When Mo₂ZnN (P6₃/mmc) is calculated with r²SCAN, the elastic constant C33 is 401.4 GPa, the elastic constant C44 is 132.8 GPa, the Poisson's ratio (Hill average) is 0.328, the longitudinal speed of sound in a polycrystal is 6.297 km/s, the transverse speed of sound in a polycrystal is 3.184 km/s and the elastic Debye temperature is 457.4 K. We ran PET-MAD-S 1.6 (machine-learned potential) on Pt₅LiAg₂ (I4/mmm) and found that its lowest optical phonon at the zone centre (negative if imaginary) is 62.82 cm⁻¹. When Sr2Ag2NiO2Se2 (I4/mmm) is calculated with MACE-MPA-0 (machine-learned potential), the elastic constant C44 is 20.52 GPa, the Poisson's ratio (Hill average) is 0.240, the longitudinal speed of sound in a polycrystal is 3.515 km/s, the transverse speed of sound in a polycrystal is 2.055 km/s and the elastic Debye temperature is 253.9 K. We ran OFR2 on Sr₂NCl (Fd3̄m) (remark: doubtful) and found that its hole mass (harmonic mean over directions) is 2.004 m_e. When La₃CoAlS₇ (P6₃) (ferromagnetic) is calculated with HSE06, the net moment is 0.25 μB/atom. We ran MACE-MPA-0 (machine-learned potential) on Ti₂WCr₂Mo (C2/m) (remark: without LO-TO splitting) and found that its top optical phonon is 266 cm-1. When Hf₂Mn (I4/mmm) (at the lattice parameters of Ta₂Mn) is calculated with PBEsol, the bulk modulus is 208 GPa. When Pd₂Ge₂TeSe (P2₁) is calculated with PET-OMat-S (machine-learned potential), the volume is 20.4 Å³/atom. When BaYLiSSe₂ (Cmcm) is calculated with rSCAN (remark: doubtful: it includes the strain energy of another functional's geometry), the energy of formation is -2.18 eV/atom. When RhCu₆ (Fmmm) is calculated with MACE-MPA-0 (machine-learned potential), the volume is 12.6 Å³/atom. When Sr₂LuSbO₆ (C2/m) is calculated with HSE06+BSE, the reflectance at 589 nm is 10.73 % and the refractive index at 589 nm is 1.974. When La₄PdO₈ (Cmmm) is calculated with r2SCAN+rVV10, the volume is 14.2 Å³/atom.